compound & space group & functional & result \\
\hline
Ba2NiCl6 & P21/c & r²SCAN+U+rVV10 & antiferromagnetic-to-paramagnetic transition temperature 3.2 K; mean-field ordering temperature 4.2 K; Curie–Weiss temperature -4.5 K; bandwidth of the spin-wave dispersion 1.1 meV; highest magnon speed 0.83 km s⁻¹; lowest magnon propagation speed 0.52 km s⁻¹ \\
MgGa2O4 & P4122 & DFT-r2SCAN & average Bader volume of Mg 4.4 Å^3; average Bader volume of Ga 7.8 Å^3; average Bader volume of O 12.7 Å^3 \\